Computed values

- DyBeSi (P63/mmc), (10-13) surface: DFT-r2SCAN surface formation energy 1.80 J/m2
- F6InY (Pmn2_1, No. 31): DFT-HSE06 computed bandgap 7.13 eV
- AgSnSr (Pnma, No. 62): DFT-PBE ρ 6.27 g/cm3, formation energy with respect to competing phases -40 meV/atom, cohesive energy (E_coh) 2.95 eV per atom, Fermi-level density of states 0.60 per eV per atom
- GaSb with 30% GaAs, doped with 10^19.35 cm⁻³ Ge, grown at 500 °C with anion share 0.6 and 10^−1 bar of hydrogen, annealed at 400 °C: VASP (PBEsol) log10 of the hole concentration in cm⁻³ 19.35, acceptor ionization energy 0.0157 eV, log10 dopant solubility [cm^-3] 20.07, thermodynamic supersaturation -0.241 eV
- CdLi2Se2 (P-4m2, No. 115): r2SCAN+rVV10 ρ 4.31 g/cm3, formation energy with respect to competing phases 67 meV/atom, cohesive energy (E_coh) 3.07 eV per atom
- LaPtSb (F-43m, No. 216): DFT-HSE06 computed bandgap 0.78 eV
- beta-zirconium nitride iodide: DFT-HSE06 computed minimum direct energy gap 2.74 eV
- cation-first junction between AlSb and underlying InSb held at −1% strain: DFT-PBEsol magnitude of the lattice strain in the barrier layer 4.80 %